First-principles data

r2SCAN meta-GGA predicts that La12Fe6Ga [Im-3] has an average La Bader charge of 0.78 e, an average Fe Bader charge of -1.20 e and an average Ga Bader charge of -1.82 e.